{"compound": "reaction MoI* + H* → Mo* + HI* on Mo/Si-terminated tetragonal MoSi2(110)", "method": "RPBE//rev-vdW-DF2", "remark": "no saddle, and the path may rise further", "forward barrier on the proposed reaction coordinate, measured from the reactants adsorbed apart from each other [eV]": 1.73}
{"compound": "reaction Mo(CH2CHCH2)Cp(CO)2* + O* → Mo(CH2CHCH2)Cp(CO)* + CO2* on Mo(110) precovered with 9.1 O per nm²", "system": "1.75 nm² of surface per periodic cell", "method": "optB88-vdW//rev-vdW-DF2", "remark": "the same calculation in rev-vdW-DF2 missed its lab check on clean surfaces' barriers; the barrier may be too high, as the path starts above the reactants' lowest state; a lower path, on which other bonds change too, may exist; no saddle, and the path may rise further", "forward barrier on the proposed reaction coordinate, measured from the reactants adsorbed apart from each other [eV]": 1.69}
{"compound": "the reaction Ti(CH3CH(CH3)O)2* + H* → Ti(CH3CH(CH3)O)* + CH3CH(CH3)OH* on Si/Ti-terminated C54-TiSi2(131) (axes a < b < c)", "method": "rev-vdW-DF2", "remark": "this method missed its lab check; no saddle was found on the path", "forward barrier on the proposed reaction coordinate, measured from the reactants adsorbed apart from each other [eV]": 2.17}